First-principles data

RPBE ΔSCF on r²SCAN+rVV10 geometries gives a surface Ru atom (bonded to 6 Al and 4 Ru, and to O and Mo of the adsorbate; level with the adsorbate-free surface's top heavy atom) beside intact adsorbed MoO2Cl2 on bare RuAl(110) (coverage 1.00 per nm²) (remark: its lab check passed, but had no case like this; partly dissociated, with a bond stretched by over 18%; at best metastable, as a reacted form is lower) a core-level Ru 3d5/2 binding-energy shift (relative to the substrate's own line) of 0.52 eV.